DFT results

| formula | case | method | remark | intrinsic coercive field from the path's steepest slope (forward) [MV/cm] | intrinsic coercive field from the path's steepest slope (backward) [MV/cm] |
|---|---|---|---|---|---|
| polar orthorhombic (Pca21) Hf0.5Zr0.5O2 with Y on 3.12% of the cation sites and Ta on 3.12% of the cation sites | stress-free, one quasi-random Hf15Zr15YTaO64 cell, uniform polarization reversal with the polar and spacer layers swapping roles | DFT-LDA | the same calculation in r2SCAN+rVV10 missed its lab check; another path to the same state is lower; real films switch at far lower fields | 19.5 | 19.6 |
| polar orthorhombic HfO2 with Ti substituting for 6.25% of the cations | stress-free, one quasi-random Hf30Ti2O64 cell, uniform polarization reversal through the tetragonal structure | r²SCAN | the same calculation in r2SCAN+rVV10 missed its lab check; real films switch at far lower fields | 13.7 | 19.8 |
| polar orthorhombic HfO2 with Ce substituting for 6.25% of the cations | (111) film at -2% biaxial strain, one quasi-random Hf30Ce2O64 cell, uniform polarization reversal with oxygen crossing the cation planes, through Pbcm | r²SCAN | the same calculation in r2SCAN+rVV10 missed its lab check; real films switch at far lower fields | 19.4 | 18.4 |
| ZrO2 (polar orthorhombic Pca2₁) doped with Ba on 3.12% of the cation sublattice and charge-balanced by vacancies on 1.56% of O sites | (111) film at +1% biaxial strain, one quasi-random Zr31BaO63 cell, uniform polarization reversal with the polar and spacer layers swapping roles | GGA-PBEsol | the same calculation in r2SCAN+rVV10 missed its lab check; real films switch at far lower fields | 8.2 | 7.7 |
| zinc- and niobium-codoped wurtzite GaN, with 16.7% and 8.33% of cation sites occupied, respectively | stress-free, one quasi-random Ga36Zn8Nb4N48 cell, uniform polarization reversal through the layered hexagonal structure | r2SCAN+rVV10 | this method missed its lab check; real films switch at far lower fields | 33.1 | 32.0 |
| wurtzite ZnO with Mg on 4.17% of the cation sites | stress-free, one quasi-random Zn46Mg2O48 cell, uniform polarization reversal through the layered hexagonal structure | r²SCAN | the same calculation in r2SCAN+rVV10 missed its lab check; real films switch at far lower fields | 18.5 | 18.4 |
| polar orthorhombic (Pca21) HfO2 with Al on 6.25% of the cation sites and F on 3.12% of the anion sites | stress-free, one quasi-random Hf30Al2O62F2 cell, uniform polarization reversal with the polar and spacer layers swapping roles | r2SCAN+rVV10 | this method missed its lab check; real films switch at far lower fields | 12.9 | 9.9 |
| wurtzite-type GaN with lutetium substituted on 16.7% of the cation sites | (0001) film at 0% biaxial strain, one quasi-random Ga40Lu8N48 cell, uniform polarization reversal through the layered hexagonal structure | r²SCAN | the same calculation in r2SCAN+rVV10 missed its lab check; real films switch at far lower fields | 36.6 | 36.8 |